DFT results

## SnZnZr4 (I422, No. 97)
r2SCAN results
resistivity times mean free path, ρλ (along c): 10.55 10⁻¹⁶ Ω m²

## In2SrP2 (R-3m, No. 166)
PET-OMat-S+D3(BJ) (machine-learned potential) results
formation energy: -0.62 eV/atom